Calculated properties

CaVO2 (R-3m) by r2SCAN+U → formation energy -2.7 eV/atom
LaMn3Ti4O12 (Im-3) by r2SCAN+U → calculated band gap 0.0 eV
Na3LaAs2 (P-3m1) by r2SCAN meta-GGA → shear modulus 29 GPa, Young's modulus 70 GPa
Cs2RbTeF(011) surface (Imma) by r2SCAN meta-GGA → surface energy 0.3 J/m2